## Mg1 Ni1 Ti1 (#129), neutral Mg<sub>Ni</sub>, 24-atom supercell
r²SCAN results
average outward relaxation of the first-neighbor shell around the defect: 0.075 Å
maximum change in position of a host atom: 0.155 Å

## Bi1 C2 Sn1 Y4(11-20) surface (#187), t<sub>film</sub> = 9.0 Å
r2SCAN+D3(BJ)-ATM results
remark: doubtful: it includes the strain energy of another functional's geometry
surface energy σ: 1.35 J m-2

## Al6P5Sb (C2), (100) surface, 11.8 Å film
r2SCAN+D3(BJ) results
surface energy σ: 1.16 J m-2

## Li3NbO4 (I-43m), Ag substituting for Li, 1 in 12
TASK results
calculated largest energy gap near the Fermi level: 3.515 eV
calculated gap between the highest occupied and lowest unoccupied levels: 3.515 eV

## La1 O2 Sb1 Y1 (#107)
HSE results
calculated band gap E<sub>g</sub>: 0.00 eV

## Sr2CuF6 (Cmce), Au substituting for Cu, 1 in 4
TASK results
net spin magnetization integrated over the cell: 4 μ_B
maximum local spin moment: 0.757 μ_B

## Fe2 Si4 Zr3(010) surface (#12), t<sub>film</sub> = 5.8 Å
HISS results
remark: doubtful: it includes the strain energy of another functional's geometry
surface energy σ: 1.23 J m-2

## InAl4AsSb2P2 (Imm2)
r²SCAN results
remark: doubtful
conduction-band effective mass: 0.37 m_0

## Rh1 Sc1 Zn4 (#216), neutral B<sub>i</sub>, 24-atom cell, μ<sub>i</sub> = μ<sub>i</sub>(pure element)
PET-MAD-S 1.6 (machine-learned potential) results
remark: doubtful
E<sub>f</sub>: 2.06 eV

## Pt5 Rh6 Ta1 (#65), neutral Ta<sub>Pt</sub> (site 2 of 3), 36-atom cell, μ<sub>i</sub> = μ<sub>i</sub>(pure element)
r²SCAN results
E<sub>f</sub>: -1.28 eV

## Au5 Ga1 Sn4 (#1), neutral Va<sub>Au</sub> (site 4 of 5), 30-atom supercell
r2SCAN+rVV10 results
DOS near E<sub>F</sub> (about ±0.4 eV): 0.384 states/eV per atom

## Ag4 Ta1 (#87)
HSE results
DOS near E<sub>F</sub> (about ±0.4 eV): 0.549 states/eV per atom

## CaPt6B2 (P-31m), neutral C interstitial, 27-atom cell
HSE results
DOS near E<sub>F</sub> (about ±0.4 eV): 0.198 states/eV per atom

## Cd2 S1 Se4 Zn3(100) surface (#5), t<sub>film</sub> = 9.1 Å
HSE results
ionization potential: 6.04 eV

## ordered K<sub>0.2</sub>Na<sub>0.8</sub>I (#71), neutral Va<sub>I</sub> (site 2 of 3), 30-atom cell, μ<sub>i</sub> = μ<sub>i</sub>(pure element)
SOGGA results
E<sub>f</sub>: 3.56 eV

## A15 Nb<sub>3</sub>Te
r²SCAN results
DOS near E<sub>F</sub> (about ±0.4 eV): 0.496 states/eV per atom